Calculated properties

IrPd3Sb4 (P-3m1) was studied in r²SCAN, where its density equals 10.17 g/cm3, its energy above the lowest-energy combination of other phases equals 56 meV atom⁻¹, its energy of cohesion equals 4.08 eV atom⁻¹ and its N(E_F) equals 0.44 per eV per atom.
Within r²SCAN, orthorhombic AcCaGe3 (Cmcm) is found to have a density of 6.26 g/cm3, an energy above the lowest-energy combination of other phases of 28 meV atom⁻¹, an energy of cohesion of 4.15 eV atom⁻¹ and a N(E_F) of 0.36 per eV per atom.
Within r²SCAN, hexagonal CuScGe (P-62m) is found to have a density of 6.23 g/cm3, an energy above the lowest-energy combination of other phases of -62 meV atom⁻¹, an energy of cohesion of 4.64 eV atom⁻¹ and a N(E_F) of 0.15 per eV per atom.
Within r²SCAN, orthorhombic MoMg3N4 (Pmn2_1) is found to have a density of 3.66 g/cm3, an energy above the lowest-energy combination of other phases of -79 meV atom⁻¹ and an energy of cohesion of 4.74 eV atom⁻¹.
tetragonal PdCs8I6 (I4/mmm) was studied in r2SCAN+rVV10, where its density equals 4.37 g/cm3, its energy above the lowest-energy combination of other phases equals 49 meV atom⁻¹ and its energy of cohesion equals 2.69 eV atom⁻¹.
Li2Ag8Pb5Mg5S20 (I-4) was studied in r²SCAN, where its density equals 5.60 g/cm3, its energy above the lowest-energy combination of other phases equals 102 meV atom⁻¹, its energy of cohesion equals 3.34 eV atom⁻¹ and its N(E_F) equals 0.26 per eV per atom.
Within r²SCAN, tetragonal Al2CuSe4 (I-42m) is found to have a density of 4.40 g/cm3, an energy above the lowest-energy combination of other phases of 40 meV atom⁻¹, an energy of cohesion of 3.78 eV atom⁻¹ and a N(E_F) of 0.59 per eV per atom.
trigonal Hf2YN3 (P-3m1) was studied in GGA-PBEsol, where its density equals 11.07 g/cm3, its energy above the lowest-energy combination of other phases equals 10 meV atom⁻¹ and its N(E_F) equals 0.25 per eV per atom.
orthorhombic Si2Te (Cmcm) was studied in r2SCAN+D4, where its density equals 3.91 g/cm3, its energy above the lowest-energy combination of other phases equals 56 meV atom⁻¹ and its N(E_F) equals 0.07 per eV per atom.
trigonal AuMgTe2 (P-3m1) was studied in r2SCAN+rVV10, where its density equals 6.66 g/cm3, its energy above the lowest-energy combination of other phases equals 232 meV atom⁻¹, its energy of cohesion equals 2.98 eV atom⁻¹ and its N(E_F) equals 0.54 per eV per atom.
Ir2SbP3 (P21) was studied in r2SCAN+rVV10, where its density equals 9.78 g/cm3, its energy above the lowest-energy combination of other phases equals 96 meV atom⁻¹ and its energy of cohesion equals 5.39 eV atom⁻¹.
Within r2SCAN+rVV10, monoclinic MoSn3Hg4Ag8Te8Se8 (C2) is found to have a density of 6.56 g/cm3, an energy above the lowest-energy combination of other phases of 105 meV atom⁻¹ and an energy of cohesion of 2.86 eV atom⁻¹.
Within r²SCAN, orthorhombic MoNb5C6 (Pmma) is found to have a density of 7.91 g/cm3, an energy above the lowest-energy combination of other phases of 46 meV atom⁻¹, an energy of cohesion of 7.47 eV atom⁻¹ and a N(E_F) of 0.36 per eV per atom.
Within r²SCAN, TiNiSi-type NiMnSi is found to have a density of 6.55 g/cm3, an energy above the lowest-energy combination of other phases of -71 meV atom⁻¹, an energy of cohesion of 4.70 eV atom⁻¹ and a N(E_F) of 0.25 per eV per atom.
Within r²SCAN, hexagonal IrOs3 (P6_3/mmc) is found to have a density of 22.56 g/cm3, an energy above the lowest-energy combination of other phases of -3 meV atom⁻¹, an energy of cohesion of 7.88 eV atom⁻¹ and a N(E_F) of 0.60 per eV per atom.
Within r²SCAN, orthorhombic PbCuPd5Mn3 (Pmm2) is found to have a density of 10.27 g/cm3, an energy above the lowest-energy combination of other phases of 52 meV atom⁻¹, an energy of cohesion of 4.06 eV atom⁻¹ and a N(E_F) of 0.27 per eV per atom.
Within r²SCAN, Hf12Ti5N18 (P-3m1) is found to have a density of 10.99 g/cm3, an energy above the lowest-energy combination of other phases of 74 meV atom⁻¹, an energy of cohesion of 7.16 eV atom⁻¹ and a N(E_F) of 0.17 per eV per atom.
Within r2SCAN+U, tetragonal NiLa2BaO5 (P-42_1m) is found to have a density of 6.64 g/cm3 and an energy above the lowest-energy combination of other phases of 45 meV atom⁻¹.
Within r²SCAN, monoclinic CsSbSe2 (C2/c) is found to have a density of 4.22 g/cm3, an energy above the lowest-energy combination of other phases of 20 meV atom⁻¹ and an energy of cohesion of 2.90 eV atom⁻¹. Experimentally, CsSbSe2 (P21/c) has a density of 4.92 g/cm³ (direct density measurement).
Within r2SCAN+rVV10, MgInGaTe4 (I-4) is found to have a density of 5.12 g/cm3, an energy above the lowest-energy combination of other phases of -1 meV atom⁻¹ and an energy of cohesion of 3.09 eV atom⁻¹.
triclinic GaAuF8 (P-1) was studied in r2SCAN+rVV10, where its density equals 5.25 g/cm3, its energy above the lowest-energy combination of other phases equals 11 meV atom⁻¹ and its energy of cohesion equals 3.14 eV atom⁻¹.
Ca2Be2As2S (R-3m) was studied in r2SCAN+rVV10, where its density equals 3.50 g/cm3, its energy above the lowest-energy combination of other phases equals 7 meV atom⁻¹ and its energy of cohesion equals 4.31 eV atom⁻¹.
triclinic lithium dichromate (Li2Cr2O7) (P-1) was studied in r2SCAN+rVV10, where its density equals 2.70 g/cm3, its energy above the lowest-energy combination of other phases equals 17 meV atom⁻¹ and its energy of cohesion equals 4.78 eV atom⁻¹.
Within r²SCAN, CdTi9S16 (P-3m1) is found to have a density of 3.51 g/cm3, an energy of cohesion of 5.00 eV atom⁻¹ and a N(E_F) of 0.491 per eV per atom.
Ba10CoMo9O40 (I-4) was studied in r2SCAN+U, where its density equals 4.88 g/cm3 and its energy above the lowest-energy combination of other phases equals 34 meV atom⁻¹.
Within r2SCAN+rVV10, rhombohedral PdSr2 (R-3m) is found to have a density of 4.07 g/cm3, an energy above the lowest-energy combination of other phases of 56 meV atom⁻¹, an energy of cohesion of 3.16 eV atom⁻¹ and a N(E_F) of 0.34 per eV per atom.
Ba4Sr4Bi3SbTe2 (C2) was studied in r2SCAN+rVV10, where its density equals 5.81 g/cm3, its energy above the lowest-energy combination of other phases equals 13 meV atom⁻¹ and its energy of cohesion equals 3.75 eV atom⁻¹.
trigonal Zr2MgTbNaB5 (P-3m1) was studied in r2SCAN+rVV10, where its density equals 5.03 g/cm3, its energy above the lowest-energy combination of other phases equals 36 meV atom⁻¹ and its N(E_F) equals 0.28 per eV per atom.
Within GGA-PBEsol, corundum-type titanium(III) oxide (R-3c) is found to have a density of 4.69 g/cm3, an energy above the lowest-energy combination of other phases of 19 meV atom⁻¹ and a N(E_F) of 0.42 per eV per atom. Experimentally, Ti2O3 (R-3c) has a density of 4486 kg/m³ (corundum type).
Within r²SCAN, trigonal Dy6H (P-31m) is found to have a density of 8.47 g/cm3 and a N(E_F) of 0.924 per eV per atom.
orthorhombic VFeLiO4 (Pnma) was studied in r2SCAN+U, where its density equals 3.78 g/cm3 and its energy above the lowest-energy combination of other phases equals 26 meV atom⁻¹.
trigonal Cu6Ni8Co (P-3m1) was studied in r²SCAN, where its density equals 9.26 g/cm3, its energy above the lowest-energy combination of other phases equals 16 meV atom⁻¹, its energy of cohesion equals 4.34 eV atom⁻¹ and its N(E_F) equals 0.77 per eV per atom.